Computed values

* substitutional germanium on an titanium site in a-TiSi, site-averaged: PBEsol on r2SCAN geometries (remark: not checked against measurements; a learned potential made the glass; only 2 sites gave a value; sites were chosen for an easy hop of the host's atom) barrier to hop into a neighbouring Ti vacancy 0.32 eV